First-principles data

* parallel bilayer MoS2 on the sliding pathway with initial state AbA BcB and final state AbA CaC, 8 GPa out-of-plane compression, bottom-to-top site notation, anions capitalized: DFT (LDA) (remark: the same calculation in r2SCAN+rVV10 missed its lab check) width of a shear domain wall (Frenkel-Kontorova model) 1.87 nm
* bilayer H-MoTe2 at 0° twist with one layer sliding from the AbA BcB to the AbA CaC configuration, biaxial strain ε = +2%, site order: bottom to top, uppercase = anion: r2SCAN+rVV10 (remark: this method missed its lab check) width of a shear domain wall (Frenkel-Kontorova model) 3.32 nm
* an antiparallel bilayer of PtSe2 sliding from AbC AcB to AbC BaC stacking, under a vertical pressure of 2 GPa, sites lettered from the bottom, anions in capitals: rev-vdW-DF2 (remark: the same calculation in r2SCAN+rVV10 missed its lab check; sensitive to the choice of valence shells) width of a shear domain wall (Frenkel-Kontorova model) 2.09 nm
* parallel bilayer WSe2 on the sliding pathway with initial state AbA BcB and final state AbA CaC, 1 GPa out-of-plane compression, bottom-to-top site notation, anions capitalized: DFT (LDA) (remark: the same calculation in r2SCAN+rVV10 missed its lab check) width of a shear domain wall (Frenkel-Kontorova model) 3.25 nm
* parallel bilayer WS2 on the sliding pathway with initial state AbA BcB and final state AbA CaC, 1 GPa out-of-plane compression, bottom-to-top site notation, anions capitalized: rev-vdW-DF2 (remark: the same calculation in r2SCAN+rVV10 missed its lab check; sensitive to the choice of valence shells) width of a shear domain wall (Frenkel-Kontorova model) 3.57 nm
* antiparallel HfS2 homobilayer switching from AbC AcB to AbC BaC stacking by interlayer sliding, 8 GPa out-of-plane compression, bottom-to-top site notation, anions capitalized: rev-vdW-DF2 (remark: the same calculation in r2SCAN+rVV10 missed its lab check; sensitive to the choice of valence shells) width of a shear domain wall (Frenkel-Kontorova model) 2.22 nm
* an antiparallel bilayer of HfSe2 sliding from AbC AcB to AbC BaC stacking, under a vertical pressure of 2 GPa, sites lettered from the bottom, anions in capitals: optB86b-vdW (remark: the same calculation in r2SCAN+rVV10 missed its lab check; sensitive to the choice of valence shells) width of a shear domain wall (Frenkel-Kontorova model) 3.21 nm
* 2L BN (parallel stacking, Ab Bc → Ab Ca sliding), 1 GPa out-of-plane compression, bottom-to-top site notation, anions capitalized: DFT (LDA) (remark: the same calculation in r2SCAN+rVV10 missed its lab check) width of a shear domain wall (Frenkel-Kontorova model) 5.65 nm
* antiparallel ZrSe2 homobilayer switching from AbC AcB to AbC BaC stacking by interlayer sliding, 1 GPa out-of-plane compression, bottom-to-top site notation, anions capitalized: rev-vdW-DF2 (remark: the same calculation in r2SCAN+rVV10 missed its lab check; sensitive to the choice of valence shells) width of a shear domain wall (Frenkel-Kontorova model) 3.60 nm